First-principles data

With PET-OMat-S (machine-learned potential), we obtain for rhombohedral InGa3As2Sb2 in R3m (+3% biaxial strain parallel to (11-20), zero out-of-plane strain) (remark: without LO-TO splitting) a top zone-centre optical mode of 222 cm-1. Calculations on trigonal Pb2SiGe2C in P3m1 with PET-MAD-S 1.6 (machine-learned potential) yield a formation enthalpy of 0.63 eV per atom. Calculations on orthorhombic TiNbGe2Si2 in F222 with r²SCAN yield a lattice parameter a of 4.911 Å, a b-axis length of 8.517 Å, a c of 8.688 Å, a density of 6.255 g/cc and a mean nearest-neighbour distance of 2.577 Å. With rSCAN, we obtain for trigonal InGa5Sb3As3 in P3m1 a calculated E_g of 0.00 eV.